DFT results

BEEF-vdW gives a neutral scandium antisite on the platinum site (Sc(Pt)) in Sc4Pt2AgCu (R-3m) (periodic cell with 32 atoms) a density of states N(E) averaged over approximately EF ± 0.4 eV of 0.866 states/eV per atom.
HSE06 gives FePd2Se2 (Ibam) a density of states N(E) averaged over approximately EF ± 0.4 eV of 0.329 states/eV per atom, a spin polarisation in the vicinity of the Fermi level of 19.20 % and a largest single-site spin moment (m_max) of 2.845 μB.
GGA-PBEsol predicts that PdPtSb2 (P-3m1) has a density of states N(E) averaged over approximately EF ± 0.4 eV of 0.507 states/eV per atom.
LDA gives a germanium atom occupying an indium lattice site (Ge(In)) in InBi (P-6m2) (1/18 substitution) (remark: doubtful: the cells may differ in a second way, such as a distortion that only some of them made, so their differences needn't come from the stated change) a density of states N(E) averaged over approximately EF ± 0.4 eV of 0.495 states/eV per atom.
r2SCAN+SOC gives TiMo7 (R-3m) a density of states N(E) averaged over approximately EF ± 0.4 eV of 0.506 states/eV per atom.
r2SCAN+SOC predicts that Nb5Cu (P2/m) has a density of states N(E) averaged over approximately EF ± 0.4 eV of 0.988 states/eV per atom.
HSE06 gives a strontium atom occupying a barium lattice site (Sr(Ba)) (site 2 of 2) in Ba3Sc2BiO9 (P-3m1) (1/6 substitution) (remark: doubtful) a density of states N(E) averaged over approximately EF ± 0.4 eV of 0.466 states/eV per atom.
r2SCAN-L predicts that YPt2Ge (P63/mmc) has a density of states N(E) averaged over approximately EF ± 0.4 eV of 0.400 states/eV per atom.
HSE06+D3(BJ) gives a neutral S vacancy (site 1 of 3) in Sn4S3Se2Te3 (P3m1) (36-atom cell) a density of states N(E) averaged over approximately EF ± 0.4 eV of 0.147 states/eV per atom.
r2SCAN+SOC gives an arsenic atom occupying a silicon lattice site (As(Si)) in BaRh4Si4 (I4/m) (1/12 substitution) a density of states N(E) averaged over approximately EF ± 0.4 eV of 0.309 states/eV per atom.
GGA-PBEsol predicts that substitutional rhodium (Rh(Sn)) in α-Sn (1/32 substitution) has a density of states N(E) averaged over approximately EF ± 0.4 eV of 0.245 states/eV per atom.
HSE06 predicts that a cadmium atom occupying an aluminum lattice site (Cd(Al)) in CaZn4Al2 (I4/mmm) (1/8 substitution) has a density of states N(E) averaged over approximately EF ± 0.4 eV of 0.321 states/eV per atom.
HSE06 predicts that Sb substituting for Sn in YRh2Sn (P4/mmm) (1 in 8) has a density of states N(E) averaged over approximately EF ± 0.4 eV of 0.477 states/eV per atom.
SOGGA11 predicts that an indium atom occupying a ruthenium lattice site (In(Ru)) in RuSn2 (I4/mcm) (1/8 substitution) has a density of states N(E) averaged over approximately EF ± 0.4 eV of 0.482 states/eV per atom.
r²SCAN gives hexagonal Ta2N (P-31m) a density of states N(E) averaged over approximately EF ± 0.4 eV of 0.346 states/eV per atom.
PBEsol+SOC gives ordered Ta0.5Nb1.5MnRu3 (I4mm) a density of states N(E) averaged over approximately EF ± 0.4 eV of 0.746 states/eV per atom, a largest single-site spin moment (m_max) of 3.529 μB, a max. abs. orbital moment on a single atom of 0.024 μB and a mixing energy relative to Ta2MnRu3 and Nb2MnRu3 in the P4/mmm structure of -0.027 meV/atom.
GGA-PBEsol predicts that a platinum atom occupying an iridium lattice site (Pt(Ir)) (site 1 of 3) in Sr2MgIr4Sb3 (C222) (1/12 substitution) has a density of states N(E) averaged over approximately EF ± 0.4 eV of 0.543 states/eV per atom.
r²SCAN gives a vanadium atom occupying a molybdenum lattice site in MoNi5 (F-43m) (V doping level: 25%) a density of states N(E) averaged over approximately EF ± 0.4 eV of 0.944 states/eV per atom.
OFR2 predicts that CrRu3Al2 (Cmmm) has a density of states N(E) averaged over approximately EF ± 0.4 eV of 0.623 states/eV per atom, a spin polarisation in the vicinity of the Fermi level of 41.13 % and a largest single-site spin moment (m_max) of 1.128 μB.
HSE06 gives an ultrathin sheet of In3Se4 a density of states N(E) averaged over approximately EF ± 0.4 eV of 0.153 states/eV per atom.
r2SCAN+D3(BJ)-ATM+SOC gives LaCuGa3 (Fmm2) a density of states N(E) averaged over approximately EF ± 0.4 eV of 0.303 states/eV per atom.
AM05 gives CuRhGe (P-62m) a density of states N(E) averaged over approximately EF ± 0.4 eV of 0.280 states/eV per atom.
r²SCAN gives a phosphorus atom occupying an antimony lattice site (P(Sb)) (3-fold site) in BaSb3 (C2/m) (1/24 substitution) a density of states N(E) averaged over approximately EF ± 0.4 eV of 0.156 states/eV per atom.
HSE06 predicts that the neutral vanadium vacancy (Vac(V)) in Ca2VIr3 (P63/mmc) (periodic cell with 36 atoms) has a density of states N(E) averaged over approximately EF ± 0.4 eV of 0.483 states/eV per atom.